Task: estimate the r²SCAN result for ThCd2 (space group P6/mmm).
Answer: lattice constant a 5.062 Å and lattice constant c 3.437 Å
Measurements on it find a = 5.005, c = 3.514 Å (AlB2 type).

Task: estimate the GGA-PBEsol result for a tin atom occupying an arsenic lattice site (SnAs) (site 4 of 4) in In$_{6}$AlP$_{3}$As$_{4}$ (space group Cm, #8) (1/12 substitution).
Answer: lattice constant a 6.712 Å, lattice constant b 3.879 Å, lattice constant c 22.88 Å, mean distance from the doped site to its 6 nearest neighbours 2.976 Å and change in volume per atom 1.107 %